Simulation summary

crystal  space group  case  theory  remark  surface energy [J/m2]
Sn2Ba3Te6(01-12)  R-3c  -  r2SCAN meta-GGA  -  0.20
Cu2Li4AsP(101)  Pmn21  -  r2SCAN meta-GGA  -  0.50
NiCo2(051)  Immm  -  r2SCAN meta-GGA  -  2.46
Y3Ni13Ru2  Cmmm  (510) surface  r2SCAN meta-GGA  -  2.14
Ta4Ag3LiO12(10-14)  R3  -  r2SCAN meta-GGA  -  1.05
AlGa2Te3(20-1)  C2/m  -  r2SCAN+rVV10  -  0.12
Ni15Mn2La2(10-11)  R-3m  another termination  r2SCAN meta-GGA  -  1.74
Dy2Cs2SeS3(01-12)  R-3m  -  r2SCAN+rVV10  -  0.47
FeNbAs(111)  F-43m  treated as non-magnetic  r2SCAN meta-GGA  may be polar  2.17
CrSn6Ge6Te13  R3  (11-20) surface  r2SCAN meta-GGA  -  0.24
Ga2BAs3(101)  Cc  -  r2SCAN meta-GGA  -  0.79
Cs2NH2  C2  (021) surface  r2SCAN+rVV10  -  0.08